DFT results

TiCoNiSi6 (space group I4mm, tetragonal), uniaxial [100] strain of +1.5%; DFT-PBE (remark: doubtful: the k-mesh, or the interpolation on it, may be too coarse); average DOS within approximately ±0.2 eV of the Fermi level: 0.358 states/eV per atom
Cd4SnS3Te2 (space group I4mm, tetragonal); DFT-PBE; average DOS within approximately ±0.2 eV of the Fermi level: 0.169 states/eV per atom
AuAgZn6 (space group R-3m, rhombohedral); DFT-PBEsol; average DOS within approximately ±0.2 eV of the Fermi level: 0.173 states/eV per atom
Pt3PdGe2Si2 (space group Pm, monoclinic), +2% isotropic strain within the (001) plane; r²SCAN+rVV10; average DOS within approximately ±0.2 eV of the Fermi level: 0.222 states/eV per atom
ZrSnTe4 (space group P3m1, trigonal); PBE+D3(BJ); average DOS within approximately ±0.2 eV of the Fermi level: 0.413 states/eV per atom
PdMnS2 (space group Pmm2, orthorhombic); DFT-PBEsol (remark: not the ground state); average DOS within approximately ±0.2 eV of the Fermi level: 0.507 states/eV per atom; DOS spin polarization near E_F: -44.03 %; maximum spin magnetic moment on a single atom: 3.533 Bohr magnetons
Li2PdAg (space group Fm-3m, cubic); DFT-PBE; average DOS within approximately ±0.2 eV of the Fermi level: 0.276 states/eV per atom; mean carrier speed at the Fermi energy: 8.882 10⁵ m/s
TaSi2 (space group I4/mmm, tetragonal); WC; average DOS within approximately ±0.2 eV of the Fermi level: 0.274 states/eV per atom; mean carrier speed at the Fermi energy: 7.677 10⁵ m/s
ordered ZnS0.5Se0.5 (space group R-3m, rhombohedral); DFT (LDA); average DOS within approximately ±0.2 eV of the Fermi level: 0.241 states/eV per atom; mean carrier speed at the Fermi energy: 4.269 10⁵ m/s
RuPtS4 (space group Cmmm, orthorhombic), 9 GPa; DFT-PBE; average DOS within approximately ±0.2 eV of the Fermi level: 0.862 states/eV per atom
Co3PdGeSi3 (space group R3, rhombohedral); RPBE; average DOS within approximately ±0.2 eV of the Fermi level: 0.442 states/eV per atom
NiW (space group P4/mmm, tetragonal), shear strain of +3.6% between the [100] and [001] directions; rSCAN; average DOS within approximately ±0.2 eV of the Fermi level: 0.848 states/eV per atom; strain energy per atom: 8.461 meV/atom; shear stress σ_s: 5.729 GPa